Computed values

Y<sub>2</sub>FeNiAl<sub>4</sub> (Amm2) by r²SCAN → bulk modulus 90 GPa
Tl<sub>2</sub>FeCl<sub>4</sub> (P2<sub>1</sub>) by r²SCAN+U+rVV10 → distance to the next valence band of its spin 0.77 eV
LiSrYS<sub>3</sub> (C2/m) by r²SCAN → field gradient Vzz (Li) -0.127 ×10²¹ V/m², field gradient's asymmetry (Li) 0.22, quadrupole coupling size (Li) 0.123 MHz, highest NQR line (Li) 0.062 MHz, field gradient Vzz (Sr) 3.28 ×10²¹ V/m², field gradient's asymmetry (Sr) 0.03
Y2PdZn (P21/m) by r²SCAN → formation energy -0.64 eV per atom